- non-crystalline InGaZnO<sub>4</sub> formed by cooling at 270 kelvin per picosecond, In atom (bonded to 5 O; 3.92 Å from the defect) at an O vacancy (charge +2; the missing O was bonded to 2 In and 2 Zn; nearest metals In at 2.2 Å, In at 2.4 Å, Zn at 2.7 Å, Zn at 2.9 Å and Zn at 3.1 Å): LAK on r²SCAN geometries (remark: such values missed their lab check, which had only other elements; a learned potential made the glass) quadrupole coupling C_Q of ¹¹⁵In 219 MHz
- amorphous In-Ga-Zn-O (In:Ga:Zn = 4:2:3), In atom (bonded to 4 O and 1 H; to 5 O without the defect; 2.02 Å from the defect) at interstitial H (charge -1; as H on metal; nearest metals In at 1.8 Å, In at 2.0 Å, Ga at 2.8 Å, Zn at 3.3 Å and Zn at 3.4 Å): r2SCAN (remark: such values missed their lab check, which had only other elements; a learned potential made the glass; usually not the lowest form at this charge; includes a lasting rearrangement of the glass) quadrupole coupling C_Q of ¹¹⁵In -118 MHz, field-gradient asymmetry η 0.50
- indium gallium oxide (amorphous, 1 In per 1 Ga), In atom (bonded to 6 O; 3.14 Å from the defect) at interstitial H (charge -1; as a hydroxyl; nearest metals Ga at 2.5 Å, In at 2.7 Å, Ga at 2.8 Å, In at 3.1 Å and Ga at 3.3 Å): LAK on r²SCAN geometries (remark: such values missed their lab check, which had only other elements; a learned potential made the glass; it may ionize in a larger cell; metals trap two of the electrons, and in HSE06 such forms are almost never as stable as charge +1; includes a lasting rearrangement of the glass) quadrupole coupling C_Q of ¹¹⁵In 242 MHz
- indium zinc oxide (amorphous, 2 In per 1 Zn), In atom (bonded to 6 O at 2.09 to 2.57 Å), quenched sample no. 2, free of defects: r²SCAN with semicore states (remark: such values missed their lab check, which had only other elements; a learned potential made the glass) quadrupole coupling C_Q of ¹¹⁵In -193 MHz
- amorphous In-Ga-Zn oxide (In:Ga:Zn = 3:2:1), In atom (bonded to 6 O; 3.36 Å from the defect) at interstitial H (charge -1; as a hydroxyl; nearest metals Zn at 2.3 Å, In at 2.5 Å, Ga at 2.6 Å, In at 2.8 Å and In at 3.4 Å): LAK on r²SCAN geometries (remark: such values missed their lab check, which had only other elements; a learned potential made the glass; it may ionize in a larger cell; metals trap two of the electrons, and in HSE06 such forms are almost never as stable as charge +1) quadrupole coupling C_Q of ¹¹⁵In 65 MHz
- indium zinc oxide (amorphous, 5 In per 1 Zn), In atom (bonded to 5 O; 3.62 Å from the defect) at an O vacancy (charge +2; the missing O was bonded to 1 In and 2 Zn; nearest metals In at 2.4 Å, Zn at 2.4 Å, Zn at 2.7 Å, In at 3.6 Å and In at 3.7 Å): LAK on r²SCAN geometries (remark: such values missed their lab check, which had only other elements; a learned potential made the glass) quadrupole coupling C_Q of ¹¹⁵In -61 MHz
- amorphous In-Ga oxide (In:Ga = 1:5), In atom (with a share of the trapped electrons; neighbours O at 2.15, 2.15, 2.28 and 2.35 Å; nearest metal In at 2.94 Å; 2.03 Å from the defect) at an O vacancy (charge 0; the missing O was bonded to 2 In and 2 Ga; nearest metals In at 2.0 Å, In at 2.0 Å, Ga at 2.1 Å, Ga at 2.5 Å and Ga at 3.1 Å): HSE06 on r²SCAN geometries (remark: such values missed their lab check, which had only other elements; a learned potential made the glass) quadrupole coupling C_Q of ¹¹⁵In 275 MHz, field-gradient asymmetry η 0.72
- amorphous In-Ga-Zn-O (In:Ga:Zn = 3:1:2), In atom (bonded to 5 O; 2.68 Å from the defect) at an O vacancy holding one H (charge -1; as H on metal; the missing O was bonded to 3 In; nearest metals In at 1.5 Å, In at 2.2 Å, Ga at 2.5 Å, In at 2.7 Å and In at 3.5 Å): LAK on r²SCAN geometries (remark: such values missed their lab check, which had only other elements; a learned potential made the glass; it may ionize in a larger cell; metals trap two of the electrons, and in HSE06 such forms are almost never as stable as charge +1; includes a lasting rearrangement of the glass) quadrupole coupling C_Q of ¹¹⁵In -221 MHz
- In<sub>2</sub>O<sub>3</sub> with an amorphous structure, In atom (bonded to 6 O; to 5 O without the defect; 3.84 Å from the defect) at an O vacancy (charge +2; the missing O was bonded to 4 In; nearest metals In at 2.2 Å, In at 2.3 Å, In at 2.3 Å, In at 2.7 Å and In at 3.6 Å): r2SCAN (remark: such values missed their lab check, which had only other elements; a learned potential made the glass; includes a lasting rearrangement of the glass; the sign means little, as η is near 1) quadrupole coupling C_Q of ¹¹⁵In -190 MHz, field-gradient asymmetry η 0.99
- amorphous In-Ga-Zn-O (In:Ga:Zn = 5:1:3), In atom (bonded to 6 O; 3.95 Å from the defect) at an O vacancy holding two H (charge 0; as two H on metals; the missing O was bonded to 3 In and 1 Ga; nearest metals Ga at 1.9 Å, In at 2.3 Å, In at 2.3 Å, In at 2.4 Å and In at 3.5 Å): r2SCAN (remark: such values missed their lab check, which had only other elements; a learned potential made the glass; the sign means little, as η is near 1) quadrupole coupling C_Q of ¹¹⁵In -132 MHz, field-gradient asymmetry η 0.91
- amorphous In-Ga-Zn-O (In:Ga:Zn = 2:1:1), In atom (bonded to 6 O; to 5 O without the defect; 2.90 Å from the defect) at interstitial H (charge -1; as a hydroxyl; nearest metals Zn at 2.4 Å, Ga at 2.9 Å, In at 2.9 Å, In at 2.9 Å and In at 3.0 Å): r2SCAN (remark: such values missed their lab check, which had only other elements; a learned potential made the glass; it may ionize in a larger cell; metals trap two of the electrons, and in HSE06 such forms are almost never as stable as charge +1) quadrupole coupling C_Q of ¹¹⁵In -307 MHz, field-gradient asymmetry η 0.10
- amorphous In-Ga-Zn-O (In:Ga:Zn = 10:1:1), In atom (bonded to 6 O; 3.09 Å from the defect) at interstitial H (charge -1; as H on metal; nearest metals In at 1.8 Å, In at 2.7 Å, In at 2.7 Å, In at 3.1 Å and In at 3.1 Å): HSE06 on r²SCAN geometries (remark: such values missed their lab check, which had only other elements; a learned potential made the glass; usually not the lowest form at this charge) quadrupole coupling C_Q of ¹¹⁵In -237 MHz